Computed values

compound, symmetry, method, bulk modulus [GPa], observed
Co2Fe7, #164, r²SCAN, 195, -
GaAuCa, #62, r2SCAN+rVV10, 76, -
Cu3AlSe4, I-42m, r²SCAN, 74, -
Heusler Ni2HfAl, Fm-3m, DFT-LDA, 187, -
YGeTe4, #36, r2SCAN+rVV10, 24, -
β-lithium sulphate, #14, r2SCAN+rVV10, 41, "Li2SO4 (fcc, Fm-3m): bulk modulus 19.7 GPa (single crystal, 920 K, calculated from measured elastic constants, Brillouin scattering)"
Ni7Ca2P4, #31, r²SCAN, 140, -
MgLa4Si3O13, #173, r²SCAN, 126, -
WTlSbO6, #46, r²SCAN, 106, -
TiCu2Ag2S4, #121, r2SCAN+rVV10, 69, -
TbS2, P21/c, r2SCAN+rVV10, 91, -
Ti4Co25, I-43m, r²SCAN, 203, -
Al2Hf5C3, #166, GGA-PBEsol, 155, -
SnPtSc2, #225, r²SCAN, 107, -
3C-aluminum nitride, -, r2SCAN+rVV10, 212, "AlN (hexagonal, P63mc): bulk modulus 207.9 GPa"
Ti4CO5, C2/m, r2SCAN+rVV10, 153, -
Zr4HfC4, #12, r²SCAN, 187, -
Ta2Ba3O8, #88, r²SCAN, 93, -
Sn2IrCa, #63, r²SCAN, 85, -
Cd4BaGe2, #65, r²SCAN, 53, -
Sn4Nd2Sr3, #14, r²SCAN, 35, -
CrBa5N5, #12, r2SCAN+rVV10, 38, -
YLi3S3, #148, r²SCAN, 49, -
Nb2Sb4O11, #2, r²SCAN, 47, -